Crystal  Symmetry  Functional  Volume [Å³/atom]
Cs$_{2}$SrAu$_{2}$Bi$_{2}$  I4$_{1}$/amd  r²SCAN+rVV10  38.8